Formula  System  Method  Remark  Areal density of O(film)–Ru(electrode) contacts [per nm²]  Shortest O(film)–Ru(electrode) distance [angstrom]  Average O(film)–Ru(electrode) bond length [angstrom]  Areal density of Zr(film)–Ru(electrode) contacts [per nm²]  Shortest Zr(film)–Ru(electrode) distance [angstrom]  Average Zr(film)–Ru(electrode) bond length [angstrom]
a shorted capacitor of polar (Pca21) Hf0.5Zr0.5O2 (111) between Ru(0001) electrodes  6 cation planes thick, ordered alloy, hcp Ru strained to fit the film, abrupt single-domain model, polarization counted from cubic fluorite, with Ta in place of all the outermost cations and 1/2 O added for each outermost cation at its top interface, polarized toward the top interface, at the interface that the polarization points away from  r2SCAN+rVV10  not checked against measurements; the film became distorted at an interface  11.0  1.99  2.19  17.7  2.91  3.41